Computed values

| Formula | Symmetry | Functional | Result |
|---|---|---|---|
| TiVC2 | R-3m | DFT-r2SCAN | crystallographic density Dx 5.39 g cm⁻³; cohesive energy 6.91 eV/atom; total DOS at the Fermi energy 0.40 per eV per atom |
| TeSe5 | C2 | optB86b-vdW | crystallographic density Dx 5.47 g cm⁻³; signed distance to the hull of all other phases (positive above) 4 meV per atom |
| Cs2KSb | F-43m | r2SCAN+rVV10 | crystallographic density Dx 4.10 g cm⁻³; signed distance to the hull of all other phases (positive above) 9 meV per atom; cohesive energy 1.89 eV/atom |
| LiWN2 | P63/mmc | DFT-r2SCAN | crystallographic density Dx 9.46 g cm⁻³; signed distance to the hull of all other phases (positive above) 108 meV per atom; cohesive energy 5.47 eV/atom; total DOS at the Fermi energy 0.44 per eV per atom |
| BaSiP2 | C2/c | r2SCAN+rVV10 | crystallographic density Dx 3.80 g cm⁻³; signed distance to the hull of all other phases (positive above) 55 meV per atom; cohesive energy 4.37 eV/atom |
| CuNi4O5 | C2 | DFT-r2SCAN | crystallographic density Dx 6.86 g cm⁻³; signed distance to the hull of all other phases (positive above) 17 meV per atom; cohesive energy 4.74 eV/atom |
| N3S4Br | Cmcm | r2SCAN+D4 | crystallographic density Dx 2.31 g cm⁻³; signed distance to the hull of all other phases (positive above) 423 meV per atom |
| Gd3GaO6 | Cmc21 | DFT-PBE | crystallographic density Dx 7.48 g cm⁻³; signed distance to the hull of all other phases (positive above) -4 meV per atom; cohesive energy 6.32 eV/atom |